O (space group Cmcm), at 3 GPa by r2SCAN+D3(BJ) → volume 10 Å³ per atom